formula; symmetry; system; functional; Drude plasma frequency [eV]
Ba5C24F8; P3; -; r2SCAN, from the optical spectrum; 2.58
Li2MgGe3; Cmcm, No. 63; wavelength: 633, thickness: 10; r2SCAN, from the optical spectrum; 4.91
HfNb14O33; P-4m2, No. 115; -; r2SCAN, from the optical spectrum; 3.26
Pt2ZnAlGeSi; Pnma, No. 62; -; r2SCAN, from the optical spectrum; 5.84